{"compound": "tetragonal La2Lu3Pd2Ag2", "space_group": "I4/mmm, No. 139", "method": "DFT (PBEsol)", "D_calc [g/cm³]": 9.87, "Fermi-level density of states [per eV per atom]": 0.84}
{"compound": "Sr3TlN", "space_group": "Pm-3m", "method": "r2SCAN meta-GGA", "D_calc [g/cm³]": 5.45, "formation energy with respect to competing phases [meV atom⁻¹]": 34, "Fermi-level density of states [per eV per atom]": 0.53}
{"compound": "cubic NaPtB", "space_group": "P213, No. 198", "method": "r2SCAN meta-GGA", "D_calc [g/cm³]": 7.94, "energy of cohesion [eV/atom]": 4.56, "Fermi-level density of states [per eV per atom]": 0.199}
{"compound": "orthorhombic ZrP3", "space_group": "Pnma, No. 62", "method": "r2SCAN meta-GGA", "D_calc [g/cm³]": 4.55, "energy of cohesion [eV/atom]": 4.58, "Fermi-level density of states [per eV per atom]": 0.352}
{"compound": "cubic Mo3Tc", "space_group": "Fm-3m, No. 225", "method": "r2SCAN meta-GGA", "D_calc [g/cm³]": 10.46, "formation energy with respect to competing phases [meV atom⁻¹]": 40, "energy of cohesion [eV/atom]": 5.75, "Fermi-level density of states [per eV per atom]": 1.01}
{"compound": "cubic Sr2RhH6", "space_group": "Fm-3m, No. 225", "method": "r2SCAN meta-GGA", "D_calc [g/cm³]": 4.31, "formation energy with respect to competing phases [meV atom⁻¹]": -12, "energy of cohesion [eV/atom]": 3.21, "Fermi-level density of states [per eV per atom]": 0.15}
{"compound": "tetragonal Rb2CdCl2F2", "space_group": "I4/mmm, No. 139", "method": "r²SCAN+rVV10", "D_calc [g/cm³]": 4.03, "formation energy with respect to competing phases [meV atom⁻¹]": -13, "energy of cohesion [eV/atom]": 3.48}
{"compound": "tetragonal RhCuH4", "space_group": "P4/mmm, No. 123", "method": "r2SCAN meta-GGA", "D_calc [g/cm³]": 7.16, "energy of cohesion [eV/atom]": 2.99, "Fermi-level density of states [per eV per atom]": 0.083}
{"compound": "LiN3", "space_group": "C2/m", "method": "r²SCAN+rVV10", "D_calc [g/cm³]": 1.95, "formation energy with respect to competing phases [meV atom⁻¹]": 51, "energy of cohesion [eV/atom]": 4.22, "lab value": "density 1.83 g/cm³ (298 K)"}
{"compound": "Sr3SiO5", "space_group": "P4/ncc", "method": "r2SCAN meta-GGA", "D_calc [g/cm³]": 4.72, "formation energy with respect to competing phases [meV atom⁻¹]": 6, "energy of cohesion [eV/atom]": 5.91}
{"compound": "monoclinic ordered Zr2.5Ti0.5Te", "space_group": "C2, No. 5", "method": "r2SCAN meta-GGA", "D_calc [g/cm³]": 7.08, "formation energy with respect to competing phases [meV atom⁻¹]": 45, "energy of cohesion [eV/atom]": 5.23, "Fermi-level density of states [per eV per atom]": 0.73}
{"compound": "Lu2BiCl2", "space_group": "P-3m1", "method": "r²SCAN+rVV10", "D_calc [g/cm³]": 7.82, "formation energy with respect to competing phases [meV atom⁻¹]": 183, "energy of cohesion [eV/atom]": 4.46, "Fermi-level density of states [per eV per atom]": 0.34}